Relaxed structures from a DFT study of these cases:
- the reaction Sc* + F* + CH3OH(g) → Sc(OCH3)* + HF(g) at a top Sc atom (originally bonded to 6 F) on ScF3(100) at its sixfold site
- the reaction Sc(OCH3)* + 2 F* → Sc vacancy + ScF2(OCH3)(g) at a top Sc atom (originally bonded to 6 F) on ScF3(100) at its sixfold site
- the reaction Sc* + 3 F* → Sc vacancy + ScF3(g) at a top Sc atom (originally bonded to 6 F) on ScF3(100) at its sixfold site
- the reaction Sc* + 3 F* + CH3OH(g) → Sc vacancy + ScF2(OCH3)(g) + HF(g) at a top Sc atom (originally bonded to 6 F) on ScF3(100) at its sixfold site
- the etch reaction ScF3(s) + CH3OH(g) → ScF2(OCH3)(g) + HF(g) of bulk ScF3 (Pm-3m)
- the reaction Sc* + F* + Si(CH3)3(OCH3)(g) → Sc(OCH3)* + SiF(CH3)3(g) at a top Sc atom (originally bonded to 6 F) on ScF3(100) at its sixfold site
- the reaction Sc* + 3 F* + Si(CH3)3(OCH3)(g) → Sc vacancy + ScF2(OCH3)(g) + SiF(CH3)3(g) at a top Sc atom (originally bonded to 6 F) on ScF3(100) at its sixfold site
- a top Sc atom (originally bonded to 6 F) carrying 1 OCH3 (the surface has 1 F fewer) on ScF3(100) at its sixfold site

They can include metastable forms and reference structures, such as a clean host or a free molecule. Learned potentials proposed many of the starting structures, and made any amorphous part.

A slab (CF89H3OSc30), relaxed in r2SCAN+rVV10 with the first 35 atoms held:
124
Lattice="12.7155 0 0 0 12.7155 0 0 0 32.5" pbc="T T F"
F 8.837 1.39 6.002
F 1.21 3.934 6.002
F 6.298 6.477 6
F 11.379 9.02 6.001
F 3.749 11.561 6.002
Sc 8.912 1.263 7.825
Sc 1.282 3.806 7.824
Sc 6.368 6.349 7.822
Sc 11.455 8.892 7.823
Sc 3.825 11.435 7.824
F 10.866 0.598 7.906
F 0.639 1.844 7.917
F 3.237 3.141 7.907
F 5.725 4.387 7.915
F 8.323 5.684 7.906
F 10.812 6.931 7.918
F 0.694 8.227 7.903
F 3.183 9.474 7.919
F 5.78 10.771 7.904
F 8.268 12.017 7.918
F 4.487 0.663 8.087
F 6.963 1.904 8.101
F 9.573 3.205 8.089
F 12.049 4.447 8.099
F 1.943 5.748 8.091
F 4.419 6.989 8.096
F 7.029 8.292 8.088
F 9.506 9.533 8.1
F 12.117 10.835 8.087
F 1.877 12.076 8.102
Sc 0.005 0.001 8.293
Sc 5.091 2.544 8.293
Sc 10.177 5.087 8.293
Sc 2.548 7.63 8.292
Sc 7.634 10.173 8.293
F 8.982 1.146 9.973
F 1.349 3.683 9.971
F 6.433 6.234 9.973
F 11.521 8.78 9.971
F 3.887 11.319 9.971
F 12.644 0.132 10.213
F 5.004 2.686 10.207
F 10.093 5.223 10.208
F 2.473 7.773 10.207
F 7.558 10.309 10.207
Sc 8.909 1.262 11.925
Sc 1.28 3.805 11.923
Sc 6.367 6.347 11.926
Sc 11.453 8.893 11.924
Sc 3.821 11.434 11.924
F 4.447 0.639 11.993
F 6.988 1.888 11.968
F 9.534 3.182 12
F 12.074 4.431 11.978
F 1.908 5.724 11.978
F 4.448 6.976 11.988
F 6.992 8.267 11.998
F 9.531 9.518 11.989
F 12.076 10.811 12.007
F 1.903 12.061 11.997
F 10.81 0.644 12.225
F 0.658 1.903 12.212
F 3.183 3.184 12.223
F 5.745 4.444 12.201
F 8.269 5.728 12.216
F 10.832 6.987 12.193
F 0.64 8.269 12.211
F 3.201 9.53 12.207
F 5.726 10.814 12.201
F 8.288 12.073 12.204
Sc 5.096 2.532 12.269
Sc 10.182 5.077 12.27
Sc 2.551 7.617 12.269
Sc 7.636 10.163 12.27
Sc 0.008 12.706 12.292
F 8.796 1.419 13.985
F 1.187 3.985 13.981
F 6.281 6.493 13.993
F 11.363 9.024 13.985
F 3.758 11.583 13.984
F 5.183 2.415 14.223
F 10.25 4.968 14.227
F 2.615 7.48 14.223
F 7.685 10.043 14.226
F 0.073 12.59 14.243
Sc 8.898 1.269 15.897
Sc 1.275 3.815 15.891
Sc 6.36 6.355 15.907
Sc 11.445 8.899 15.899
Sc 3.814 11.439 15.897
F 10.754 0.625 16.094
F 0.677 1.946 16.1
F 3.154 3.181 16.059
F 5.768 4.471 16.125
F 8.234 5.722 16.104
F 10.84 7.017 16.136
F 0.6 8.244 16.085
F 3.211 9.551 16.08
F 5.681 10.787 16.131
F 8.281 12.105 16.097
F 4.465 0.565 16.272
F 7.051 1.872 16.331
F 9.537 3.114 16.273
F 12.138 4.414 16.298
F 1.91 5.652 16.313
F 4.503 6.942 16.299
F 6.986 8.198 16.299
F 9.585 9.488 16.275
F 12.076 10.725 16.291
F 1.977 12.031 16.296
Sc 5.093 2.529 16.369
Sc 10.182 5.074 16.375
Sc 2.549 7.614 16.368
Sc 7.635 10.16 16.373
Sc 0.004 12.708 16.422
O 12.668 0.119 18.248
F 4.955 2.649 18.191
F 10.104 5.174 18.201
F 2.477 7.782 18.19
F 7.609 10.3 18.198
C 12.708 0.222 19.64
H 0.235 1.246 19.943
H 0.753 12.267 20.052
H 11.74 12.67 20.074

A slab (CF89H3OSc30), relaxed in r2SCAN+rVV10 with the first 35 atoms held:
124
Lattice="12.7155 0 0 0 12.7155 0 0 0 32.5" pbc="T T F"
F 8.837 1.39 6.002
F 1.21 3.934 6.002
F 6.298 6.477 6
F 11.379 9.02 6.001
F 3.749 11.561 6.002
Sc 8.912 1.263 7.825
Sc 1.282 3.806 7.824
Sc 6.368 6.349 7.822
Sc 11.455 8.892 7.823
Sc 3.825 11.435 7.824
F 10.866 0.598 7.906
F 0.639 1.844 7.917
F 3.237 3.141 7.907
F 5.725 4.387 7.915
F 8.323 5.684 7.906
F 10.812 6.931 7.918
F 0.694 8.227 7.903
F 3.183 9.474 7.919
F 5.78 10.771 7.904
F 8.268 12.017 7.918
F 4.487 0.663 8.087
F 6.963 1.904 8.101
F 9.573 3.205 8.089
F 12.049 4.447 8.099
F 1.943 5.748 8.091
F 4.419 6.989 8.096
F 7.029 8.292 8.088
F 9.506 9.533 8.1
F 12.117 10.835 8.087
F 1.877 12.076 8.102
Sc 0.005 0.001 8.293
Sc 5.091 2.544 8.293
Sc 10.177 5.087 8.293
Sc 2.548 7.63 8.292
Sc 7.634 10.173 8.293
F 8.997 1.155 9.991
F 1.329 3.695 9.981
F 6.413 6.247 9.975
F 11.5 8.754 9.977
F 3.907 11.311 9.975
F 12.596 0.182 10.194
F 5.035 2.656 10.207
F 10.117 5.232 10.21
F 2.482 7.803 10.204
F 7.546 10.309 10.211
Sc 8.919 1.269 11.945
F 1.862 5.75 11.899
Sc 6.357 6.345 11.93
Sc 11.45 8.91 11.929
F 12.023 10.841 11.855
Sc 3.815 11.418 11.926
F 1.886 12.018 11.918
F 4.415 0.63 12.023
F 6.989 1.846 12.001
F 9.496 3.201 12.025
Sc 1.282 3.809 11.958
F 12.052 4.388 12.027
F 4.427 6.936 12.016
F 6.943 8.281 12.023
F 9.511 9.481 12.006
F 0.729 1.864 12.153
F 3.209 3.209 12.185
F 5.783 4.422 12.194
F 8.276 5.773 12.173
F 10.867 6.999 12.238
F 0.644 8.326 12.215
F 3.238 9.504 12.213
F 5.729 10.85 12.242
F 8.329 12.065 12.203
Sc 0.012 12.705 12.217
F 10.835 0.684 12.273
Sc 5.095 2.522 12.263
Sc 10.18 5.094 12.272
Sc 2.534 7.606 12.265
Sc 7.631 10.167 12.271
F 8.841 1.4 14.028
F 1.29 4.068 13.968
F 6.283 6.451 14.002
F 11.405 9.198 14.003
F 3.627 11.536 13.996
F 0.075 12.22 14.147
F 5.189 2.376 14.216
F 10.156 5.04 14.228
F 2.537 7.439 14.222
F 7.696 10.07 14.229
F 0.201 1.918 14.865
Sc 8.864 1.325 15.944
Sc 1.105 3.515 15.875
Sc 6.301 6.335 15.918
Sc 11.455 9.073 15.924
Sc 3.726 11.345 15.903
Sc 0.048 0.275 16.034
F 3.054 2.982 15.952
F 5.689 4.441 16.13
F 10.806 7.163 16.095
F 0.556 8.304 16.126
F 3.107 9.481 16.147
F 5.615 10.75 16.065
F 8.264 12.142 16.132
F 12.032 4.355 16.207
F 8.176 5.734 16.172
F 4.409 0.479 16.269
F 10.767 0.687 16.28
F 7.001 1.868 16.342
Sc 5.003 2.477 16.331
F 9.468 3.18 16.294
F 1.8 5.453 16.297
F 4.433 6.904 16.28
F 6.943 8.2 16.265
F 9.579 9.606 16.31
F 1.884 12.092 16.313
Sc 10.168 5.175 16.355
Sc 2.429 7.422 16.356
Sc 7.588 10.176 16.357
F 12.076 10.95 16.413
O 0.763 1.834 17.179
F 4.803 2.589 18.157
F 10.165 5.283 18.185
F 2.384 7.595 18.179
F 7.492 10.305 18.183
H 2.422 1.944 18.434
C 1.361 1.682 18.467
H 1.278 0.645 18.812
H 0.853 2.32 19.193

A slab (CF89H3OSc30), relaxed in r2SCAN+rVV10 with the first 35 atoms held:
124
Lattice="12.7155 0 0 0 12.7155 0 0 0 32.5" pbc="T T F"
F 8.837 1.39 6.002
F 1.21 3.934 6.002
F 6.298 6.477 6
F 11.379 9.02 6.001
F 3.749 11.561 6.002
Sc 8.912 1.263 7.825
Sc 1.282 3.806 7.824
Sc 6.368 6.349 7.822
Sc 11.455 8.892 7.823
Sc 3.825 11.435 7.824
F 10.866 0.598 7.906
F 0.639 1.844 7.917
F 3.237 3.141 7.907
F 5.725 4.387 7.915
F 8.323 5.684 7.906
F 10.812 6.931 7.918
F 0.694 8.227 7.903
F 3.183 9.474 7.919
F 5.78 10.771 7.904
F 8.268 12.017 7.918
F 4.487 0.663 8.087
F 6.963 1.904 8.101
F 9.573 3.205 8.089
F 12.049 4.447 8.099
F 1.943 5.748 8.091
F 4.419 6.989 8.096
F 7.029 8.292 8.088
F 9.506 9.533 8.1
F 12.117 10.835 8.087
F 1.877 12.076 8.102
Sc 0.005 0.001 8.293
Sc 5.091 2.544 8.293
Sc 10.177 5.087 8.293
Sc 2.548 7.63 8.292
Sc 7.634 10.173 8.293
F 8.979 1.149 9.973
F 1.351 3.688 9.972
F 6.437 6.236 9.973
F 11.525 8.777 9.97
F 3.892 11.318 9.969
F 12.644 0.134 10.212
F 5.007 2.684 10.207
F 10.09 5.223 10.208
F 2.467 7.77 10.207
F 7.553 10.306 10.208
Sc 8.912 1.262 11.926
Sc 1.282 3.805 11.924
Sc 6.368 6.348 11.926
Sc 11.455 8.893 11.922
Sc 3.825 11.434 11.921
F 4.464 0.635 11.99
F 6.995 1.901 11.978
F 9.547 3.178 12.002
F 12.08 4.444 11.974
F 1.922 5.721 11.989
F 4.453 6.988 11.979
F 7.007 8.262 12.009
F 9.538 9.529 11.975
F 12.093 10.807 12.003
F 1.91 12.073 11.993
F 10.81 0.632 12.218
F 0.65 1.908 12.207
F 3.181 3.173 12.223
F 5.736 4.448 12.198
F 8.267 5.717 12.222
F 10.822 6.991 12.195
F 0.638 8.258 12.218
F 3.192 9.534 12.203
F 5.725 10.8 12.207
F 8.279 12.078 12.197
Sc 5.097 2.533 12.27
Sc 10.184 5.077 12.27
Sc 2.554 7.619 12.27
Sc 7.641 10.163 12.27
Sc 0.011 12.706 12.289
F 8.812 1.409 13.99
F 1.185 3.978 13.985
F 6.264 6.489 13.99
F 11.354 9.036 13.981
F 3.76 11.586 13.98
F 5.176 2.417 14.225
F 10.258 4.958 14.225
F 2.627 7.493 14.225
F 7.714 10.057 14.227
F 0.072 12.596 14.239
Sc 8.905 1.274 15.904
Sc 1.275 3.82 15.897
Sc 6.36 6.357 15.903
Sc 11.449 8.903 15.894
Sc 3.823 11.443 15.892
F 10.763 0.637 16.113
F 0.673 1.952 16.109
F 3.151 3.178 16.074
F 5.758 4.476 16.125
F 8.231 5.715 16.085
F 10.839 7.02 16.106
F 0.603 8.247 16.08
F 3.224 9.557 16.093
F 5.696 10.797 16.101
F 8.294 12.11 16.133
F 4.469 0.567 16.282
F 7.053 1.878 16.316
F 9.539 3.118 16.29
F 12.14 4.424 16.308
F 1.919 5.657 16.305
F 4.509 6.955 16.314
F 7 8.198 16.272
F 9.595 9.496 16.303
F 12.084 10.729 16.275
F 1.984 12.039 16.27
Sc 5.094 2.531 16.371
Sc 10.182 5.08 16.369
Sc 2.552 7.622 16.371
Sc 7.641 10.161 16.374
Sc 0.012 12.71 16.419
F 4.983 2.652 18.196
F 10.089 5.23 18.192
F 2.457 7.793 18.192
F 7.553 10.259 18.2
O 12.711 0.067 18.25
C 0.09 0.005 19.641
H 0.976 0.544 19.991
H 0.164 11.681 19.976
H 11.924 0.455 20.107

A slab (CF89H3OSc30), relaxed in r2SCAN+rVV10 with the first 35 atoms held:
124
Lattice="12.7155 0 0 0 12.7155 0 0 0 32.5" pbc="T T F"
F 8.837 1.39 6.002
F 1.21 3.934 6.002
F 6.298 6.477 6
F 11.379 9.02 6.001
F 3.749 11.561 6.002
Sc 8.912 1.263 7.825
Sc 1.282 3.806 7.824
Sc 6.368 6.349 7.822
Sc 11.455 8.892 7.823
Sc 3.825 11.435 7.824
F 10.866 0.598 7.906
F 0.639 1.844 7.917
F 3.237 3.141 7.907
F 5.725 4.387 7.915
F 8.323 5.684 7.906
F 10.812 6.931 7.918
F 0.694 8.227 7.903
F 3.183 9.474 7.919
F 5.78 10.771 7.904
F 8.268 12.017 7.918
F 4.487 0.663 8.087
F 6.963 1.904 8.101
F 9.573 3.205 8.089
F 12.049 4.447 8.099
F 1.943 5.748 8.091
F 4.419 6.989 8.096
F 7.029 8.292 8.088
F 9.506 9.533 8.1
F 12.117 10.835 8.087
F 1.877 12.076 8.102
Sc 0.005 0.001 8.293
Sc 5.091 2.544 8.293
Sc 10.177 5.087 8.293
Sc 2.548 7.63 8.292
Sc 7.634 10.173 8.293
F 8.992 1.188 9.996
F 1.367 3.777 9.977
F 6.44 6.251 9.978
F 11.535 8.847 9.979
F 3.911 11.34 9.972
F 12.569 0.059 10.199
F 5.027 2.654 10.214
F 10.066 5.124 10.207
F 2.457 7.715 10.208
F 7.538 10.307 10.208
F 0.614 1.909 11.946
Sc 1.276 3.802 11.934
Sc 6.368 6.363 11.933
Sc 3.83 11.438 11.924
F 1.919 12.094 11.932
Sc 8.925 1.28 11.953
F 7.016 1.942 12.045
F 12.093 4.479 12.034
F 4.459 7.011 11.963
F 10.786 6.992 11.987
F 7.032 8.27 12.036
Sc 11.454 8.896 11.958
F 9.551 9.597 11.992
F 4.488 0.631 12.05
F 9.586 3.181 12.096
F 1.935 5.702 12.131
F 12.151 10.801 12.094
Sc 0.022 0.002 12.229
F 3.175 3.157 12.21
F 5.712 4.466 12.189
F 8.252 5.701 12.227
F 0.647 8.248 12.202
F 3.181 9.542 12.158
F 5.715 10.797 12.227
F 8.248 12.112 12.178
F 10.816 0.606 12.262
Sc 5.098 2.546 12.28
Sc 10.184 5.107 12.273
Sc 2.554 7.623 12.265
Sc 7.647 10.185 12.272
F 8.884 1.386 14.033
F 1.123 3.66 14.017
F 6.24 6.496 14.006
F 11.29 8.728 13.969
F 3.65 11.54 13.998
F 0.373 0.334 14.16
F 5.133 2.468 14.243
F 10.273 5.181 14.234
F 2.691 7.556 14.219
F 7.684 10.144 14.228
F 11.721 11.073 14.876
Sc 8.917 1.401 15.949
Sc 1.184 3.681 15.94
Sc 6.326 6.424 15.924
F 0.645 8.442 15.941
Sc 11.5 9.238 15.881
Sc 3.773 11.444 15.91
Sc 12.595 12.464 16.046
F 8.219 5.839 16.139
F 5.658 10.875 16.077
F 3.081 3.126 16.159
F 9.55 3.261 16.206
F 5.72 4.527 16.158
F 1.848 5.587 16.153
F 6.946 8.289 16.245
F 3.203 9.567 16.219
F 8.274 12.234 16.18
F 4.39 0.59 16.271
F 10.783 0.67 16.304
F 7.048 1.965 16.295
F 12.101 4.438 16.277
F 10.894 7.268 16.28
Sc 2.47 7.583 16.325
F 9.584 9.681 16.267
F 1.875 12.029 16.318
F 0.559 1.804 16.411
Sc 5.064 2.565 16.378
Sc 10.217 5.316 16.369
F 4.462 6.984 16.353
Sc 7.63 10.259 16.362
O 12.24 10.774 17.184
F 2.231 7.66 18.149
F 5.001 2.625 18.208
F 10.135 5.242 18.196
F 7.509 10.335 18.191
H 0.616 9.532 18.452
C 0.09 10.492 18.465
H 0.813 11.264 18.746
H 12.019 10.464 19.223
